Task: estimate the LDA on r2SCAN+rVV10 geometries result for a shorted capacitor of wurtzite GaN (0001) between N-ended MoN(0001) electrodes (8 cation planes thick, NiAs-type MoN strained to fit the film, abrupt single-domain model) (remark: the same calculation in r2SCAN+rVV10 missed its lab check; an electrode reconstructed; carriers spilled into the film in r2SCAN+rVV10, so barriers and fields reflect a pinned band edge, not the interface; includes any change in the interface's bonding).
Answer: change in electron Schottky barrier height on polarization reversal (P away from minus toward the electrode) -2.17 eV

Q: What does TASK on r2SCAN+rVV10 geometries give for a shorted metal-ferroelectric-metal structure of Pca2_1 Hf0.5Zr0.5O2(111) with Ru(0001) as top and bottom electrodes (6 cation layers, ordered alloy, hcp Ru strained to match the film, abrupt interfaces, single domain, polarization referenced to cubic fluorite) (remark: the same calculation in r2SCAN+rVV10 missed its lab check; includes any change in the interface's bonding)?
A: The change in electron Schottky barrier height on polarization reversal (P away from minus toward the electrode) is -0.22 eV.

Task: estimate the PBEsol on r2SCAN+rVV10 geometries result for a shorted capacitor of tetragonal (P4mm) PbTiO3 (001) between Pt(001) electrodes (17 cation planes thick, ending in TiO2, fcc Pt strained to fit the film, abrupt single-domain model, with Sn in place of all the outermost cations at its top interface, at the bottom electrode) (remark: the same calculation in r2SCAN+rVV10 missed its lab check; carriers spilled into the film in r2SCAN+rVV10, so barriers and fields reflect a pinned band edge, not the interface; includes any change in the interface's bonding).
Answer: change in electron Schottky barrier height on polarization reversal (P away from minus toward the electrode) 0.66 eV

Task: estimate the RPBE on r2SCAN+rVV10 geometries result for a shorted capacitor of tetragonal (P4mm) KNbO3 (001) between TiC(001) electrodes (16 cation planes thick, ending in NbO2 below and KO above, rock-salt TiC strained to fit the film, abrupt single-domain model, at the top electrode) (remark: the same calculation in r2SCAN+rVV10 missed its lab check; the electrode is strained by up to 8.1%; sensitive to the k-mesh; carriers spilled into the film in r2SCAN+rVV10, so barriers and fields reflect a pinned band edge, not the interface; includes any change in the interface's bonding).
Answer: change in electron Schottky barrier height on polarization reversal (P away from minus toward the electrode) 0.64 eV

Task: estimate the r2SCAN+rVV10 result for a shorted capacitor of polar (Pca21) Hf0.5Zr0.5O2 (001) between Ti-ended TiN(111) electrodes (8 cation planes thick, ordered alloy, rock-salt TiN strained to fit the film, abrupt single-domain model, polarization counted from cubic fluorite, with 1 O added for each outermost cation at its top interface, at the bottom electrode) (remark: this method missed its lab check; a band edge is near the Fermi level in r2SCAN+rVV10, so carriers may spill into the film; includes any change in the interface's bonding).
Answer: change in electron Schottky barrier height on polarization reversal (P away from minus toward the electrode) 0.41 eV, change in electron Schottky barrier height on polarization reversal, scaled to a thick film (P away from minus toward the electrode) 0.51 eV and λ_eff of the electrode/film interface 0.041 Å

Task: estimate the TASK on r2SCAN+rVV10 geometries result for an MFM capacitor at V = 0 (film: Pca21 Hf0.5Zr0.5O2 (001), both electrodes: RuO2 (100) with O termination) (8 cation planes thick, ordered alloy, rutile RuO2 strained to fit the film, abrupt single-domain model, polarization counted from cubic fluorite) (remark: the same calculation in r2SCAN+rVV10 missed its lab check; sensitive to spin; includes any change in the interface's bonding).
Answer: change in electron Schottky barrier height on polarization reversal (P away from minus toward the electrode) 1.75 eV

Q: What does PBEsol with a finer k-mesh on r2SCAN+rVV10 geometries give for a shorted capacitor of polar (Pca21) Hf0.5Zr0.5O2 (001) between W(110) electrodes (8 cation planes thick, ordered alloy, bcc W strained to fit the film, abrupt single-domain model, polarization counted from cubic fluorite, with 1/2 O added and 1/2 H added for each outermost cation at its top interface, at the bottom electrode) (remark: the same calculation in r2SCAN+rVV10 missed its lab check; includes any change in the interface's bonding)?
A: The change in electron Schottky barrier height on polarization reversal (P away from minus toward the electrode) is -0.29 eV.

Task: estimate the PBEsol on r2SCAN+rVV10 geometries result for a shorted metal-ferroelectric-metal structure of Pca2_1 Hf0.5Zr0.5O2(001) with Mo(110) as top and bottom electrodes (8 cation planes thick, ordered alloy, bcc Mo strained to fit the film, abrupt single-domain model, polarization counted from cubic fluorite, with Nb in place of all the outermost cations and 1/2 O added for each outermost cation at its top interface, at the top electrode) (remark: the same calculation in r2SCAN+rVV10 missed its lab check; includes any change in the interface's bonding).
Answer: change in electron Schottky barrier height on polarization reversal (P away from minus toward the electrode) 0.41 eV

Task: estimate the LDA on r2SCAN+rVV10 geometries result for a short-circuited TaN(111)/GaN(0001)/TaN(111) capacitor with a wurtzite film and N-terminated electrodes (tFE = 8 cation layers, TaN (rock salt) strained to the FE, abrupt interfaces, single domain) (remark: the same calculation in r2SCAN+rVV10 missed its lab check; an electrode reconstructed; includes any change in the interface's bonding).
Answer: change in electron Schottky barrier height on polarization reversal (P away from minus toward the electrode) 0.29 eV

Q: What does LDA on r2SCAN+rVV10 geometries give for a (001)-oriented ferroelectric KNbO3 film (P4mm) sandwiched between short-circuited nickel-terminated NiAl(001) electrodes (17-cation-layer film, KO termination, CsCl-structured NiAl strained to the film lattice, abrupt monodomain model) (remark: the same calculation in r2SCAN+rVV10 missed its lab check; a band edge is near the Fermi level in r2SCAN+rVV10, so carriers may spill into the film; includes any change in the interface's bonding)?
A: The change in electron Schottky barrier height on polarization reversal (P away from minus toward the electrode) is 0.74 eV.

Task: estimate the PBEsol on r2SCAN+rVV10 geometries result for a shorted capacitor of tetragonal (P4mm) PbTiO3 (001) between Rh-ended RhAl(001) electrodes (16 cation planes thick, ending in TiO2 below and PbO above, CsCl-type RhAl strained to fit the film, abrupt single-domain model, at the bottom electrode) (remark: the same calculation in r2SCAN+rVV10 missed its lab check; the electrode is strained by up to 7.8%; carriers spilled into the film in r2SCAN+rVV10, so barriers and fields reflect a pinned band edge, not the interface; includes any change in the interface's bonding).
Answer: change in electron Schottky barrier height on polarization reversal (P away from minus toward the electrode) 1.15 eV

Q: What does LDA on r2SCAN+rVV10 geometries give for a shorted capacitor of tetragonal (P4mm) PbTiO3 (001) between Ag(001) electrodes (17 cation planes thick, ending in TiO2, fcc Ag strained to fit the film, abrupt single-domain model) (remark: the same calculation in r2SCAN+rVV10 missed its lab check; the electrode is strained by up to 5.0%; carriers spilled into the film in r2SCAN+rVV10, so barriers and fields reflect a pinned band edge, not the interface; includes any change in the interface's bonding)?
A: The change in electron Schottky barrier height on polarization reversal (P away from minus toward the electrode) is 1.04 eV.

Task: estimate the spin-polarized r2SCAN+rVV10 on geometries relaxed without spin result for a metal-ferroelectric-metal stack of (001)-oriented P4mm PbTiO3 and V(001) electrodes at zero bias (17-cation-layer film, TiO2 termination, bcc-V strained to the film lattice, abrupt monodomain model) (remark: the same calculation in r2SCAN+rVV10 missed its lab check; the electrode is strained by up to 7.9%; sensitive to the k-mesh; carriers spilled into the film in r2SCAN+rVV10, so barriers and fields reflect a pinned band edge, not the interface; includes any change in the interface's bonding).
Answer: change in electron Schottky barrier height on polarization reversal (P away from minus toward the electrode) 0.23 eV

Q: What does TASK on r2SCAN+rVV10 geometries give for a metal-ferroelectric-metal stack of (001)-oriented P4mm BaTiO3 and Ir(001) electrodes at zero bias (16 cation planes thick, ending in TiO2 below and BaO above, fcc Ir strained to fit the film, abrupt single-domain model, at the top electrode) (remark: the same calculation in r2SCAN+rVV10 missed its lab check; carriers spilled into the film in r2SCAN+rVV10, so barriers and fields reflect a pinned band edge, not the interface; includes any change in the interface's bonding)?
A: The change in electron Schottky barrier height on polarization reversal (P away from minus toward the electrode) is -1.22 eV.

Task: estimate the PBEsol on r2SCAN+rVV10 geometries result for a short-circuited TiN(111)/Al0.67Sc0.33N(0001)/TiN(111) capacitor with a wurtzite film and Ti-terminated electrodes (8 cation planes thick, ordered alloy with zigzag chains of the rarer cation, at +2% biaxial strain, rock-salt TiN strained to fit the film, abrupt single-domain model) (remark: the same calculation in r2SCAN+rVV10 missed its lab check; a band edge may be pinned at the Fermi level; includes any change in the interface's bonding).
Answer: change in electron Schottky barrier height on polarization reversal (P away from minus toward the electrode) -0.94 eV

Task: estimate the PBEsol on r2SCAN+rVV10 geometries result for a wurtzite-phase GaN(0001) layer between two silver (111) contacts held at the same potential (tFE = 8 cation layers, Ag (FCC) strained to match the FE, single domain, abrupt metal/FE interfaces) (remark: the same calculation in r2SCAN+rVV10 missed its lab check; includes any change in the interface's bonding).
Answer: change in electron Schottky barrier height on polarization reversal (P away from minus toward the electrode) 0.79 eV